Simulation summary

crystal; symmetry; functional; formation energy [eV/atom]
Bi24Ga7BO48; Cm; r2SCANh; -1.42